DFT results

- cubic copper (Fm-3m, no. 225), vacancy-assisted diffusion of substitutional Ti on Cu sites, path: the lowest for long-range travel: PBEsol (remark: a rival form or path lies close; this method missed its lab check) lowest principal value of the elastic dipole difference, saddle point minus orientation-averaged ground state (positive = expansive) -1.3 eV, middle eigenvalue of ΔP = P_saddle − ⟨P_ground state⟩, with ⟨ ⟩ the average over orientations (positive for lattice expansion) 0.7 eV, max. principal value of the migration dipole tensor, transition state minus orientational average of the ground state (> 0 for expansion) 6.4 eV